DFT results

[VASP (PBE) with frozen cores] W-6Os (ε_glide = −1%, ε_normal = +1%) (remark: counted from the easy core): energy of the hard dislocation core = 134 meV per b
[PBE in a virtual crystal] W strained −1% glide (remark: counted from the easy core): energy of the hard dislocation core = 138 meV per b